r2SCAN+rVV10 predicts that BCl<sub>3</sub> adsorbed on the α-cristobalite SiO<sub>2</sub> (101) surface (4.9 single silanols nm⁻²) (associative (non-dissociative) adsorption at 0.61 nm⁻²) has a surface deformation energy of 0.41 eV, a ΔE<sub>def</sub> of the adsorbate of 1.07 eV, an interaction energy (E<sub>int</sub>) of the distorted fragments, adsorbate and surface of -2.16 eV, a dispersion component of the adsorption energy from the nonlocal correlation functional of -0.25 eV, a change in zero-point energy upon adsorption of 0.03 eV and a largest harmonic wavenumber of the adsorbed species of 802 cm^-1.
r2SCAN+rVV10 predicts that Ta(NMe2)5 adsorbed on amorphous Al2O3 with 7.2 OH per nm² (associative (non-dissociative) adsorption at 0.45 nm⁻²) (remark: partly dissociated, with a bond stretched by over 18%; one small patch, and a learned potential made the glass; the surface is metastable, as it has a lower form; at best metastable, as a reacted form is lower in r2SCAN+rVV10; a bond of the surface opens) has a surface deformation energy of 2.22 eV, a ΔE<sub>def</sub> of the adsorbate of 1.73 eV, an interaction energy (E<sub>int</sub>) of the distorted fragments, adsorbate and surface of -5.56 eV and a dispersion component of the adsorption energy from the nonlocal correlation functional of -0.94 eV.